First-principles data

Within HSE06, Mg₂TeO₅ (C2/c) is found to have a calculated smallest direct gap of 4.550 eV.